DFT results

Formula, Symmetry, Theory, Lowest optical phonon at the zone centre (negative if imaginary) [cm⁻¹]
ordered Si₀.₅Ge₀.₅, #53, GFN1-xTB (tight binding), 65.57